Calculated properties

According to r2SCAN+D4, SbNS2F6 (C2/m) has an E_form of -1.65 eV per atom.

At the r2SCAN+U level, CaFe2O6 (P-31m) shows a mass density of 4.00 g cm⁻³.